Computed values

Formula  Case  Functional  Remark  V_O filling energy per ½Cl₂ (charge 0 vacant, +1 occupied, εF at the CBM, negative if energy is released) [eV]  V_O filling energy per ½Cl₂ (charge +2 vacant, +1 occupied, εF at the CBM, negative if energy is released) [eV]
chlorine substituting for oxygen in amorphous indium gallium zinc oxide (In:Ga:Zn = 2:1:1)  on a fourfold-coordinated O site with Zn (1.99, 2.02 Å) and In (2.15, 2.17 Å) neighbors in the defect-free host  HSE06  a learned potential made the glass; not checked against measurements; one site in one model  -2.02  -2.61